First-principles data

Within ωB97X-D3(BJ), gaseous Hacnac⁺ (doublet, cation of: 4-methylamino-3-penten-2-one) is found to have a N–H bond length of 1.033 Å and a C–O bond length of 1.226 Å.
the reaction HCN* → CH* + N* on Si-terminated ZrSi2(021) (axes c < a < b) was studied in RPBE//rev-vdW-DF2, where its intrinsic activation energy of the surface step, from the adsorbed reactant equals 1.18 eV and its apparent activation barrier, referenced to the gas-phase reactant equals 0.23 eV.